We ran r2SCAN+rVV10 on an MFM capacitor at 0 V (ferroelectric: tetragonal P4mm KNbO3 (001), both electrodes: Pt (001)) (16 cation planes thick, ending in NbO2 below and KO above, fcc Pt strained to fit the film, abrupt single-domain model, polarized toward the top interface, reached by spontaneous reversal from the opposite polarity, planes counted from the interface that the polarization points away from) (remark: not checked against measurements) and found that its layer-resolved density of states at E_F for cation layer 13 is 0.0038 per eV per cation, its layer-resolved density of states at E_F for cation layer 14 is 9.7e-05 per eV per cation, its layer-resolved density of states at E_F for cation layer 15 is 0.047 per eV per cation and its layer-resolved density of states at E_F for cation layer 16 is 0.019 per eV per cation.
When a (001)-oriented ferroelectric PbTiO3 film (P4mm) sandwiched between short-circuited VN(001) electrodes (16 cation planes thick, ending in TiO2 below and PbO above, rock-salt VN strained to fit the film, abrupt single-domain model, polarized away from the top interface, planes counted from the interface that the polarization points away from) is calculated with r2SCAN+rVV10 (remark: not checked against measurements; the electrode is strained by up to 5.3%), the layer-resolved density of states at E_F for cation layer 13 is 0.0062 per eV per cation, the layer-resolved density of states at E_F for cation layer 14 is 0.61 per eV per cation, the layer-resolved density of states at E_F for cation layer 15 is 0.0046 per eV per cation and the layer-resolved density of states at E_F for cation layer 16 is 0.062 per eV per cation.
When an MFM capacitor at 0 V (ferroelectric: tetragonal P4mm BaTiO3 (001), both electrodes: Pt (001)) (17 cation planes thick, ending in BaO, fcc Pt strained to fit the film, abrupt single-domain model, with Ca in place of all the outermost cations at its top interface, polarized away from the top interface, planes counted from the interface that the polarization points away from) is calculated with r2SCAN+rVV10 (remark: not checked against measurements), the layer-resolved density of states at E_F for cation layer 13 is 1.4e-06 per eV per cation, the layer-resolved density of states at E_F for cation layer 14 is 0.00036 per eV per cation, the layer-resolved density of states at E_F for cation layer 15 is 0.00012 per eV per cation, the layer-resolved density of states at E_F for cation layer 16 is 0.0061 per eV per cation and the layer-resolved density of states at E_F for cation layer 17 is 0.018 per eV per cation.
When a short-circuited SrVO3/PbZr0.5Ti0.5O3/SrVO3 (001) capacitor with a tetragonal P4mm film and SrO-terminated electrodes (17 cation planes thick, ending in (Zr,Ti)O2, ordered alloy, cubic perovskite SrVO3 strained to fit the film, abrupt single-domain model, planes counted from the interface that the polarization points away from) is calculated with r2SCAN+rVV10 (remark: not checked against measurements), the layer-resolved density of states at E_F for cation layer 13 is 0.0012 per eV per cation, the layer-resolved density of states at E_F for cation layer 14 is 0.0049 per eV per cation, the layer-resolved density of states at E_F for cation layer 15 is 0.16 per eV per cation, the layer-resolved density of states at E_F for cation layer 16 is 0.012 per eV per cation and the layer-resolved density of states at E_F for cation layer 17 is 0.32 per eV per cation.